crystal  space group  system  theory  remark  result
diamond cubic elemental silicon  Fd-3m  nearest-neighbor H_i–Pd_Si pair, total magnetic moment 0 μB for q = +1 and 1 μB for q = 0  r2SCAN meta-GGA  the carrier changes its orbital on the way; from an extrapolated curve; such barriers missed their lab check, and real ones can be far lower  ΔEb for electron capture, q = +1 (classical, from potential energy curves along the configuration coordinate) 0.94 eV
CdNa2Pb  F-43m  r²SCAN geometry  LAK + Boltzmann transport with a constant mean free path  not checked against measurements  relative resistivity change in a transverse magnetic field (orbital effect, averaged over three axes, B times mean free path of 100 T nm) 4.5 %; relative resistivity change in a transverse magnetic field (orbital effect, averaged over three axes, B times mean free path of 1000 T nm) 180 %; longitudinal orbital MR (three-axis average, field × mean free path = 100 T nm) 4.0 %; longitudinal orbital MR (three-axis average, field × mean free path = 1000 T nm) 87 %
Mo(110) surface with adsorbed Mo(CH3C(CH2)(CH3)N)  -  -  rev-vdW-DF2  -  shortest adsorbate-surface Mo-Mo bond length 2.40 Å; shortest adsorbate-to-substrate C–Mo bond distance 2.28 Å; shortest adsorbate-to-substrate H–Mo bond distance 2.08 Å; shortest adsorbate-to-substrate N–Mo bond distance 2.12 Å; r(C–H) within the adsorbate 1.14 Å; maximum C-C bond length within the adsorbate 1.56 Å
zinc-blende GeSi  F-43m  O_Ge center, ordered structure, neutral defect, O relaxed off-site, resembling an interstitial–vacancy pair, defect concentration 1×10²⁰ cm⁻³  r2SCAN + T-matrix and Boltzmann transport  this method missed its lab check; the real, disordered material conducts heat much less well  mode-averaged phonon-defect scattering rate at 0.5 THz with only the interatomic force constants (IFCs) perturbed 0.073 ns⁻¹; mode-averaged phonon-defect scattering rate at 1 THz with only the interatomic force constants (IFCs) perturbed 1.6 ns⁻¹; mode-averaged phonon-defect scattering rate at 1.5 THz with only the interatomic force constants (IFCs) perturbed 17 ns⁻¹; mode-averaged phonon-defect scattering rate at 2 THz with only the interatomic force constants (IFCs) perturbed 150 ns⁻¹; mode-averaged phonon-defect scattering rate at 3 THz with only the interatomic force constants (IFCs) perturbed 89 ns⁻¹; mode-averaged phonon-defect scattering rate at 4 THz with only the interatomic force constants (IFCs) perturbed 120 ns⁻¹
the gas-phase ion-pair formation e⁻ + SiF2(OH) → SiF2⁺ + OH⁻ + e⁻  -  -  B2GP-PLYP-D3(BJ)//ωB97X-D3(BJ)  not checked against measurements  0 K thermochemical threshold energy 12.33 eV
CH3N(CH)CH2CN(CH3)CH3_ads on cobalt (0001)  -  -  rev-vdW-DF2  this method missed its lab check  E_form (ref. CH4(g), NH3(g), H2(g)) 5.78 eV
the gas-phase reaction GaH(NMe2)2 → GaH(NMe2) + NMe2  -  -  a collision-limit estimate on ωB97M(2)//PBE0-D3(BJ)  not checked against measurements  upper-bound log10 k(p→∞) at 200 °C, with k in s⁻¹ -15.6; upper-bound log10 k(p→∞) at 300 °C, with k in s⁻¹ -9.4; upper-bound log10 k(p→∞) at 400 °C, with k in s⁻¹ -5.1
V_O with added F near the a-Al2O3/a-InGaZnO4 interface  -  5.1 Å into the a-Al2O3 from interface 1  HISS  one site in one model; not checked against measurements  binding energy with respect to atomic F (positive = exothermic binding), q = +1 → +1 7.38 eV
clean Ru(0001) surface  -  tricarbonyl(trimethylenemethane)ruthenium adsorbed on a full inhibitor layer of pyridine (bound by pyridine → pyridine*; 2.5 per nm²), less one molecule per cell,, 10 Pa gas pressure, 1.57 nm² cell  transition-state theory on optB88-vdW//r2SCAN+rVV10  not checked against measurements; with estimated vibrations  log10(θ) at adsorption-desorption equilibrium for the intact molecule, 250 °C, reactions ignored 0.0
reaction TaBr5(g) + 7 SiH2Cl2(g) → TaSi2(s) + 5/2 SiHCl3(g) + 5/2 SiH2Br2(g) + 13/2 HCl(g)  -  -  CCSD(T) with measured sublimation enthalpies and rev-vdW-DF2's formation energy of the solid  -  ΔHr at 298 K 2.78 eV
surface reaction CCC_ads → C2_ads + C_ads at the Al/Ir-terminated (110) surface of IrAl  -  -  r2SCAN+rVV10//rev-vdW-DF2  not checked against measurements  ΔE_rxn (species adsorbed separately) -0.34 eV
zincite (zinc monoxide)  -  nearest-neighbor v_Zn–N_O pair, charge 0, spin 1/2, about C1 symmetry, nucleus: Zn with 3 O at 1.96 to 1.99 Å and 1 N at 1.99 Å, 1.99 Å from the atom with the most spin  PBEsol on HSE06 geometries  this charge is never the stable one; the isotropic part lacks core polarization  isotropic part of the zinc-67 hyperfine coupling -11.0 MHz; ⁶⁷Zn dipolar hyperfine coupling T (A∥ = a_iso + 2T) 2.84 MHz
bare buckled-dimer Ge(100), p(2×2) cell, following nitrogen adsorption to 6.3 × 10¹⁴ cm⁻²  -  periodic surface cell, 1.28 nm² in area  r2SCAN+rVV10  a rebuilt layer, which a real surface needn't reach  avg. Bader partial charge prior to modification, surface Ge binding 2 added N 0.00 e; mean QTAIM (Bader) atomic charge of surface Ge in the modified surface, 2 added N attached 1.02 e; mean Ge–Ge back-bond length before modification, for back bonds that stay intact, surface Ge bonded to 2 of the added N 2.498 Å; mean bond distance from surface Ge carrying 2 added N to its back-bonded Ge neighbors, intact bonds, after modification 2.486 Å
the reactant complex of the gas-phase insertion RhCl(PF3)2 + SiH2 → Rh(SiH2Cl)(PF3)2  -  singlet  r2SCAN-D4//ωB97X-D3(BJ)  not checked against measurements  H − H(separated reactants) at 298 K -235.2 kJ mol⁻¹
P4Re3  C2/m  r2SCAN-optimized geometry with lattice parameters b < c < a  HSE06 hybrid DFT  -  average carrier speed at the Fermi level 5.40 ×10⁵ m/s
Σ25 (534)[11-2] symmetric tilt grain boundary in CsCl-type NiAl  -  -  RPBE  not checked against measurements; the work of separation may be too high; may not be converged; the cut leaves faces that lie above the crystal's plain ones  separation work 2.78 J/m2
gaseous IrCl(PF3)  -  name: chloro(trifluorophosphine)iridium  ωB97M-V//ωB97X-D3(BJ)  the singlet is spin-contaminated, so the true gap may differ much  electronic energy of the singlet state with respect to the triplet state 0.28 eV
SiH2Cl adsorbed on Si-terminated Mo3Si(110)  -  -  rev-vdW-DF2  this method missed its lab check  E_form (ref. SiH4(g), HCl(g), H2(g)) -1.98 eV
free-standing (101) slab of polar orthorhombic (Pca21) ZrO2 with 8 cation layers  -  polar direction c, O exchanged for NH at a coverage of 3 per 37 Å² per face, face signs follow the as-cut polarization  r2SCAN+rVV10  not checked against measurements; the film left that phase as it relaxed, and what it became depends on the search  vertical distance from cation layer 1 to cation layer 2, counted from the surface with positive bound charge 1.528 Å; vertical distance from cation layer 2 to cation layer 3, counted from the surface with positive bound charge 2.011 Å; vertical distance from cation layer 3 to cation layer 4, counted from the surface with positive bound charge 1.667 Å; vertical distance from cation layer 4 to cation layer 5, counted from the surface with positive bound charge 2.012 Å; vertical distance from cation layer 5 to cation layer 6, counted from the surface with positive bound charge 1.667 Å; vertical distance from cation layer 6 to cation layer 7, counted from the surface with positive bound charge 2.012 Å
aqueous [CrCl(H2O)5]²⁺  -  octahedral, quartet  B3LYP-D4/C-PCM with 12 explicit outer waters  -  average Cr–Cl bond length 2.332 Å; mean bond length ⟨Cr–Ow⟩ 2.011 Å; number of hydrogen bonds donated to outer-sphere water molecules 10; total number of HBs accepted from the outer solvating waters 2
Σ57 (871)[-111] symmetric tilt grain boundary in fcc Rh  -  -  LAK + Landauer transport  the same calculation in r2SCAN missed its lab check; a lower structure may exist  RA product 0.239 fΩ m²; average reflection probability R 35.9 %; G/A (Landauer) 1.501 ×10¹⁵ S/m²
dried amorphous SiO2, with strained, exposed Si and 1.4 free OH per nm²  -  C atom (in C4F6; bonded to 2 F and C, and to O of the surface) of reacted hexafluorobutadiene (inserted into a surface Si-O bond), coverage 0.69 per nm²  HSE06 ΔSCF on r2SCAN+rVV10 geometries  not checked against measurements; one small patch, and a learned potential made the glass; the surface is metastable, as it has a lower form; other products may be lower  C 1s core-level shift with respect to C bound to 2 F and another C in gaseous C4F6 1.30 eV
P21/c Hf0.5Zr0.5O2 co-doped with 6.25% Gd and 3.12% Ce on the cation sublattice, charge-compensated by vacancies on 1.56% of O sites  -  no applied stress, one SQS realization with cell contents Zr15Hf14Gd2CeO63  HSE06 on r2SCAN+rVV10 geometries  not checked against measurements  energy relative to the polar orthorhombic Pca2_1 phase -46.8 meV per formula unit
an adlayer of CH3C on Si-terminated IrSi(011) (axes b < a < c)  -  1.57 nm² cell  optB88-vdW//rev-vdW-DF2  not checked against measurements; the surface itself rearranges  mean reaction energy per adsorbate for forming the adlayer from CH4(g) and H2(g), at 3.8 nm⁻² 2.16 eV; mean reaction energy per adsorbate for forming the adlayer from CH4(g) and H2(g), at 5.1 nm⁻² 2.13 eV; mean reaction energy per adsorbate for forming the adlayer from CH4(g) and H2(g), at 6.4 nm⁻² 2.12 eV; mean reaction energy per adsorbate for forming the adlayer from CH4(g) and H2(g), at 7.6 nm⁻² 2.37 eV; mean reaction energy per adsorbate for forming the adlayer from CH4(g) and H2(g), at 8.9 nm⁻² 2.50 eV; mean reaction energy per adsorbate for forming the adlayer from CH4(g) and H2(g), at 9.5 nm⁻² 2.67 eV